DFT results

Compound & Symmetry & Method & Result \\
\hline
Sc4SnSbN & Cmcm & DFT (r2SCAN) & nearest-neighbour bond length d(Sc–N) 2.18 angstrom; nearest-neighbour bond length d(Sc–Sn) 2.98 angstrom; nearest-neighbour bond length d(Sc–Sb) 2.99 angstrom \\
Hf4Pd2In5 & P2/m & DFT (r2SCAN) & 5p orbital population per In atom (occupied states) 2.2; barycentre of the filled part of the In 5p band referenced to the Fermi energy -3.17 eV \\
Cs2RbTiCl6 & C2/m & r2SCAN+U+rVV10 shifted to the HSE06 gap & RI at 589 nm (along b) 1.70; refractive index at 589 nm at 67° to the c axis 1.71; refractive index at 589 nm in a direction 22° from the a axis 1.71 \\
ZrAgZn & C2/m & DFT (r2SCAN) & volume-normalised absorption cross-section of a small spherical particle in water over 400–700 nm 17 μm²/μm³; volume-normalised absorption cross-section of a small spherical particle in water over 700–1350 nm 5.3 μm²/μm³ \\
MgFeAlO4 & P4_122 & r2SCAN+U & aluminum electric field gradient (Vzz) -0.51 ×10²¹ V/m²; EFG asymmetry (Al) 0.87; magnitude of e²qQ/h at the Al site 1.80 MHz; frequency of the uppermost Al NQR line 0.487 MHz \\
Sc3RuPt2Ge3 & Amm2 & DFT (r2SCAN) & volume-normalised absorption cross-section of a small spherical particle in water over 400–700 nm 14 μm²/μm³; volume-normalised absorption cross-section of a small spherical particle in water over 700–1350 nm 5.8 μm²/μm³ \\
LiCeAgSe3 & P2_1/m & hybrid DFT (HSE06) & theoretical lowest direct bandgap 0.81 eV; theoretical energy gap including spin-orbit interaction 0.64 eV; theoretical direct band gap with SOC 0.64 eV \\
BiIn3Se6 & P2_1/m & r2SCAN+rVV10 & nearest-neighbour bond length d(In–Se) 2.63 angstrom; nearest-neighbour bond length d(Bi–Se) 2.75 angstrom \\